DFT results

formula	system	theory	average B–O bond length over 2 bonds to the defect B [Å]
rock-salt MgO	magnesium vacancy next to a boron-on-magnesium substitution (V(Mg)–B(Mg)), defect charge -1, Cs point symmetry	PBEsol at r²SCAN's lattice	1.392